## InGaZnO$_4$ (amorphous, low density, 5.24 g/cm³), O atom (bonded to 1 In and 2 Zn; 3.88 Å from the defect) at an O vacancy holding one H (charge +1; as H on metal; the missing O was bonded to 2 In and 2 Zn; nearest metals In at 2.2 Å, Zn at 2.3 Å, Zn at 3.2 Å, In at 3.3 Å and Ga at 3.5 Å)
r²SCAN results
remark: such values missed their lab check; a learned potential made the glass; includes a lasting rearrangement of the glass
¹⁷O quadrupole coupling constant (C_Q): 4.27 MHz
asymmetry parameter η of the electric field gradient tensor: 0.06